Formula & Symmetry & System & Functional & Remark & Result \\
\hline
Ga-doped wurtzite Al₀.₆₇Sc₀.₃₃N with Ga on 16.7% of cation sites & - & (0001) thin film under +3% biaxial strain, one quasirandom Al₂₄Sc₁₆Ga₈N₄₈ supercell, monodomain state & r2SCAN & not checked against measurements & elastic constant C11 278 GPa; elastic constant C12 125 GPa; elastic constant C13 121 GPa; elastic constant C33 159 GPa; elastic constant C44 115 GPa \\
unsupported 4-cation-layer Hf₀.₅Zr₀.₅O₂ (101) slab cleaved from the tetragonal P42/nmc phase & - & bare slab with cations ordered in alternating Hf and Zr planes, Miller indices for a 3.6 × 3.6 × 5.2 Å cell & r²SCAN on r²SCAN+rVV10 geometries & not checked against measurements & surface energy (mean of both faces) 1.27 J/m²; energy relative to the bulk monoclinic (P21/c) phase 561.9 meV per cation; energy of the crystal that it was cut from relative to the bulk monoclinic (P21/c) phase 114.1 meV per cation; magnitude of the difference between its faces' vacuum levels 0.03 eV \\
reaction Co(tmeda)Cl2* + SiCl3* → Co(tmeda)Cl* + SiCl4* on Co/Si-terminated CoSi(100) & - & tmeda: tetramethylethylenediamine & RPBE//rev-vdW-DF2 & the saddle has no imaginary mode on a rigid slab; the barrier may be far too high, as the path may not begin at the reactant's lowest pose & activation barrier from the separately adsorbed reactants 1.85 eV \\
La⁻ + Br channel of DEA to gaseous LaBr & - & - & r²SCAN-D4//ωB97X-D3(BJ) & not checked against measurements; includes a large, rough spin-orbit shift; a ground state's spin is unsure; an atom's spin-orbit lowering may be too small & thermochemical threshold energy at 0 K 4.08 eV \\
isolated system of one neutral yttrium atom and one neutral tellurium atom & - & lowest-energy state found, with respect to the isolated atoms & scalar-relativistic Hartree-Fock & not checked against measurements & interaction energy (2.4 Å apart) -1.690 eV \\
InGaZnO₄ (amorphous) & - & O atom (of those within 4 Å) whose 1s level changes most at an O vacancy (charge +2) & LAK on r²SCAN geometries & such values missed their lab check; a learned potential made the glass; some sites include a lasting rearrangement of the glass & size of the quadrupole coupling C_Q of ¹⁷O (mean over the 9 sites where it's bonded to 2 In, 1 Ga and 1 Zn) 2.74 MHz; size of the quadrupole coupling C_Q of ¹⁷O (mean over the 6 sites where it's bonded to 3 In and 1 Ga) 2.79 MHz; size of the quadrupole coupling C_Q of ¹⁷O (mean over the 4 sites where it's bonded to 3 In and 1 Zn) 2.39 MHz; size of the quadrupole coupling C_Q of ¹⁷O (mean over the 6 sites where it's bonded to 1 In and 2 Ga) 5.23 MHz; size of the quadrupole coupling C_Q of ¹⁷O (mean over the 6 sites where it's bonded to 1 In, 1 Ga and 1 Zn) 5.00 MHz; size of the quadrupole coupling C_Q of ¹⁷O (mean over the 9 sites where it's bonded to 1 In, 1 Ga and 2 Zn) 2.61 MHz \\
cubic nickel monoaluminide & Pm-3m, cubic & [100] compression with full transverse and shear relaxation & r2SCAN & - & distance between the Ni-Ni neighbours that the load stretches most (at 10% compressive strain) 2.976 Å \\
amorphous In-Ga-Zn oxide (In:Ga:Zn = 2:1:2) & - & O atom (bonded to 2 In and 1 Zn; 3.19 Å from the defect) at interstitial H (charge +1; as a hydroxyl; nearest metals Zn at 2.5 Å, Zn at 2.6 Å, In at 2.8 Å, Zn at 2.9 Å and Zn at 3.0 Å) & HSE06 on r²SCAN geometries & such values missed their lab check; a learned potential made the glass & quadrupole coupling C_Q of ¹⁷O 6.21 MHz \\
one Mn atom on free-standing pristine monolayer 1T-SnS2 & - & - & HSE06+rVV10 on r²SCAN+rVV10 geometries & the same calculation in r2SCAN+rVV10 missed its lab check & binding energy (at its deepest site, against the free atom, positive if bound) 2.83 eV; energy relative to the free atom (at the transition state for passing through) 0.12 eV \\
splitting of CH₃CH* into CH₃* and CH* on the NbSi₂(10-12) surface with silicon as the outermost layer & - & - & rev-vdW-DF2 & this method missed its lab check & activation barrier from the adsorbed reactant 1.77 eV \\
the reaction Ni(PF3)2* → Ni(PF3)* + PF3* on Ni/Si-terminated NiSi(111) & - & - & harmonic transition-state theory on RPBE//rev-vdW-DF2 & - & log10 of the forward rate constant in s⁻¹ (200 °C) 8.3; log10 of the forward rate constant in s⁻¹ (300 °C) 9.1; log10 of the forward rate constant in s⁻¹ (400 °C) 9.6; log10 of the backward rate constant in s⁻¹ (300 °C, per site at unit coverages) 4.2 \\
the reaction MoH2(EtCp)2(g) + 14 H2O2(g) → Mo(s) + 14 CO2(g) + 24 H2(g) & - & - & ωB97M-V with measured sublimation enthalpies & this method missed its lab check & reaction enthalpy at 298 K -38.04 eV \\
gaseous SiH2FBr & - & name: bromofluorosilane & ωB97X-D3(BJ) & - & zero-point energy 0.585 eV; lowest harmonic wavenumber 214 cm-1; highest harmonic wavenumber 2315 cm-1 \\
free-standing slab model of the anatase (I41/amd) TiO₂ (001) surface containing 6 cation layers & - & 2×2 cell, with 1 × (O replaced by 2 Cl) on each face per 57 Å² cell & r²SCAN+rVV10 & not checked against measurements & surface stress along the cell's 7.55 Å edge (positive if tensile) -0.82 N/m; surface stress perpendicular to the cell's 7.55 Å edge (positive if tensile) 2.53 N/m; magnitude of the shear surface stress along the cell's 7.55 Å edge 0.00 N/m \\
monoclinic hafnia & P2₁/c, monoclinic & silicon replacing hafnium (SiHf), total spin moment of 1 μB in the +1 charge state and 0 μB in the 0 charge state & DD-r²SCAN & - & mass-weighted displacement ΔQ between the charge states (+1/0) 3.41 amu^½ Å; largest displacement of an atom between the charge states (+1/0) 0.28 Å \\
amorphous InZnO_x (In/Zn = 1/3) & - & In atom (neighbours O at 2.09, 2.13, 2.16, 2.17 and 2.29 Å; nearest metal Zn at 3.00 Å; 2.59 Å from the defect) at an O vacancy (charge +1; the missing O was bonded to 1 In and 3 Zn; nearest metals Zn at 1.8 Å, Zn at 2.0 Å, Zn at 2.4 Å, In at 2.6 Å and Zn at 3.1 Å) & HSE06 on r²SCAN geometries & not checked against measurements; a learned potential made the glass; it may ionize in a larger cell; this method's Ga and In couplings were 30 to 70% too small in two measured radicals; the isotropic part lacks core polarization; this form is never the stable one in HSE06 & isotropic ¹¹⁵In hyperfine coupling 105 MHz; principal ¹¹⁵In hyperfine value (smallest in size) 101 MHz; principal ¹¹⁵In hyperfine value (middle in size) 102 MHz; principal ¹¹⁵In hyperfine value (largest in size) 112 MHz \\
amorphous Al₂O₃ surface with an OH density of 7.2 nm⁻² & - & reaction MoCl5 → MoCl4* + Cl* at a full inhibitor layer of methanesulfonic acid (bound by MeSO3H + OH* → CH3SO3* + H2O; 3.6 per nm²), less one molecule per cell,, 1.11 nm² supercell, gas pressure 10 Pa & transition-state theory on rev-vdW-DF2//r²SCAN+rVV10 & not checked against measurements; an unconfirmed saddle; one patch of a glass that a learned potential made; the slab has a lower form; with estimated vibrations & log10 of the rate constant of the reaction from the adsorbed state in s⁻¹ (400 °C) 6.2 \\
Si-H scission by F⁻(aq) (SiGe model cluster: Si(GeH₃)(OH)₂-H) & - & 1 M etchant, 3 more waters treated explicitly, associative channel & ωB97M-V/SMD//B3LYP-D4 & this method missed its lab check & gas-phase electronic part of the Gibbs energy barrier at 25 °C -57.1 kJ/mol; continuum solvation part of the Gibbs energy barrier at 25 °C 72.1 kJ/mol; zero-point part of the Gibbs energy barrier at 25 °C -3.4 kJ/mol; thermal enthalpy part of the Gibbs energy barrier at 25 °C -3.6 kJ/mol; entropic (-TΔS) part of the Gibbs energy barrier at 25 °C 61.1 kJ/mol \\
α-germanium & - & ruthenium at a substitutional site (RuGe), at the measured lattice, charge 0, atom: Ge with 1 Ru at 2.37 Å and 3 Ge at 2.46 to 2.47 Å, 2.4 Å from the defect & PBEsol ΔSCF on r²SCAN geometries & such values missed their lab check; one k-point can split like atoms by about 0.3 eV & core-level Ge 2p binding-energy shift (relative to the perfect crystal) -0.35 eV \\
gaseous Sn(OtBu)3⁺ & - & singlet, cation of: tris(tert-butoxo)tin & ωB97X-D3(BJ) & - & Hirshfeld charge on the Sn atom 0.91 e; Hirshfeld charge on each tert-butoxo ligand 0.03 e \\
gaseous SnH2(OH) & - & name: dihydrido(hydroxo)tin & binary-encounter-Bethe (BEB) theory on Hartree-Fock orbitals with an ωB97M-V threshold & not checked against measurements & peak total electron-impact ionization cross section 6.44 Å²; electron energy at the peak of the ionization cross section 68 eV \\
(110) face of tungsten with a half monolayer of atomic oxygen adsorbed in threefold hollow positions (2×1 periodicity) & - & MoF6 adsorbed, 1.13 nm² supercell, gas pressure 10 Pa & transition-state theory on optB88-vdW//r²SCAN+rVV10 & not checked against measurements; includes a rearrangement of the surface & log10 of the equilibrium fractional coverage by the intact molecule, ignoring reactions (250 °C) -0.9 \\
beta-silicon nitride & - & defect pair of an oxygen interstitial and carbon replacing nitrogen (Oᵢ–C_N), charge +2, spin 1/2, on the N site with 3 Si at a mean 1.73 Å, about C1 symmetry, nucleus: Si with 3 N at 1.70 to 1.72 Å and 1 C at 1.85 Å, 1.85 Å from the atom with the most spin & PBEsol on HSE06 geometries & the isotropic part lacks core polarization & isotropic ²⁹Si hyperfine coupling a 28.5 MHz; axial ²⁹Si hyperfine coupling b (A∥ = a + 2b) 1.71 MHz \\
gas-phase dissociative electron attachment e⁻ + TiCpH → TiCp + H⁻ & - & - & r²SCAN-D4//ωB97X-D3(BJ) & not checked against measurements; a ground state's spin is unsure & thermochemical threshold energy at 0 K 2.40 eV \\